Simulation summary

Within r2SCAN-D4//ωB97X-D3(BJ), the gas-phase dissociative ionization e⁻ + TaCl4(NHtBu) → TaCl3(NHtBu) + Cl⁺ + 2 e⁻ (remark: not checked against measurements) is found to have a thermochemical threshold energy at 0 K of 16.90 eV.
Within r2SCAN-D4//ωB97X-D3(BJ), the gas-phase dissociative electron attachment e⁻ + BMeBr → BBr⁻ + CH3 (remark: not checked against measurements) is found to have a thermochemical threshold energy at 0 K of 2.62 eV.
the gas-phase ion-pair formation e⁻ + TiCp(OMe)2 → Ti(OMe)2⁺ + Cp⁻ + e⁻ was studied in r2SCAN-D4//ωB97X-D3(BJ) (remark: not checked against measurements), where its thermochemical threshold energy at 0 K equals 8.64 eV.
Within r2SCAN-D4//ωB97X-D3(BJ), the gas-phase dissociative ionization e⁻ + SnMe3(GeH3) → SnMe2(GeH3) + CH3⁺ + 2 e⁻ (remark: not checked against measurements) is found to have a thermochemical threshold energy at 0 K of 12.77 eV.
Within B2GP-PLYP-D3(BJ)//ωB97X-D3(BJ), the gas-phase ion-pair formation e⁻ + Si(OMe)3(StBu) → Si(OMe)2(StBu)⁺ + OCH3⁻ + e⁻ (remark: not checked against measurements) is found to have a thermochemical threshold energy at 0 K of 9.33 eV.
dissociative electron attachment to gas-phase TaF₄(OH) yielding F⁻ and TaF₃(OH) was studied in ωB97M-V//ωB97X-D3(BJ) (remark: not checked against measurements), where its thermochemical threshold energy at 0 K equals 2.66 eV.
Within PBE0-D3(BJ)//ωB97X-D3(BJ), the gas-phase dissociative ionization e⁻ + Ru(dmbd)(CO) → Ru(dmbd)⁺ + CO + 2 e⁻ (dmbd: 2,3-dimethylbutadiene) (remark: not checked against measurements) is found to have a thermochemical threshold energy at 0 K of 8.42 eV.
the Cl-loss channel forming LaCl(NCO)⁻ in DEA to gaseous LaCl₂(NCO) was studied in CCSD(T)//ωB97X-D3(BJ) (remark: not checked against measurements), where its thermochemical threshold energy at 0 K equals 3.73 eV.